We ran DFT (r2SCAN) on monoclinic PtCoLa4 (#15) and found that its minimum lanthanum–cobalt bond distance d_min is 2.58 Å and its minimum lanthanum–platinum bond distance d_min is 3.05 Å.
We ran r2SCAN+rVV10 on BaPdBi (P63/mmc) and found that its average Bader volume of Ba is 28.7 Å³, its average Bader volume of Pd is 28.1 Å³ and its average Bader volume of Bi is 36.8 Å³.